Simulation summary

Calculations on a Zn atom (bonded to 5 O; 3.22 Å from the defect) at interstitial H (charge -1; as H on metal; nearest metals In at 2.1 Å, In at 2.1 Å, Zn at 2.7 Å, Ga at 2.7 Å and In at 2.7 Å) in InGaZnO4 (amorphous) with HSE06 on r2SCAN geometries (remark: such values missed their lab check; a learned potential made the glass; usually not the lowest form at this charge) yield a QCC C_Q for Zn-67 of 17.1 MHz.